At the HSE06+D3(BJ) level, a neutral I-on-Ru antisite defect in trigonal ruthenium triiodide (P-31m) (supercell of 24 atoms) shows an average DOS within approximately ±0.4 eV of the Fermi level of 0.175 states/eV per atom, a spin polarization near the Fermi level of -24.57 %, a total spin moment per cell of 4 Bohr magnetons and a maximum spin magnetic moment on a single atom of 0.826 Bohr magnetons.